{"compound": "bare In0.5Ga0.5As(110)", "system": "surface In atom (bonded to 3 As, and to Cl of the adsorbate; 0.5 Å below the adsorbate-free surface's top heavy atom) beside intact adsorbed HfCl4, coverage 0.69 per nm²", "method": "r²SCAN+rVV10", "remark": "the alloy is an ordered stand-in", "minimum bond distance r_min(In–As) [Å]": 2.59, "maximum In–As bond length [Å]": 2.63, "bond length between surface In and adsorbate Cl [Å]": 2.83}